a (1 1 0)-oriented NbPd surface (space group No. 123) (5.9 Å thin film) was studied in LDA, where its DOS within ~0.2 eV of E_F equals 0.921 states/eV per atom.
In replacing Sn (InSn) in Ca3PtGa3Sn2 (space group No. 157) (1 of 6 replaced) was studied in r2SCAN+D3(BJ)-ATM (remark: doubtful: it includes the strain energy of another functional's geometry), where its substitution energy E_sub equals 0.56 eV.
Within HSE06, a (1 1 1)-oriented L12 MnPd3 surface (4.4 Å thin film) is found to have a maximum site-projected spin moment of 4.479 μB.
Within rVV10, a two-dimensional structure of SnSb3Te6 (space group No. 8) (layer count 2) is found to have a work function of 5.09 eV.